DFT results

V3TiO8 (Cm) ((001)-plane biaxial strain: -2.4%) was studied in r2SCAN meta-GGA, where its mean atomic volume equals 11.2 A^3/atom. Within DFT (PBEsol), HfTi2NbSi8 (Amm2) (+1.5% biaxial strain in the (001) plane) is found to have a mean atomic volume of 14.8 A^3/atom.